First-principles data

compound, symmetry, system, method, result
tetragonal Mn2Ni4GaAl (112) surface, P4/mmm, "outermost layer Mn2Ni4GaAl, subsurface Mn2Ni4GaAl", r²SCAN, E_vac − EF 4.7 eV
trigonal Sr6Pd2Au (10-11) surface, P-31m, "outermost layer Sr, subsurface Sr and Pd", r²SCAN, surface energy γ 0.5 J m-2
orthorhombic BaAu2GeS4 (011) surface, C222_1, "outermost layer AuS, subsurface 3 S, from the bulk band edges", HSE06, ionization energy 5.8 eV
tetragonal HoCo2Si2 (001) surface, I4/mmm, "outermost layer a half layer of Ho, subsurface Si", r²SCAN, half the trace of the surface stress tensor (tensile positive) 0.9 N/m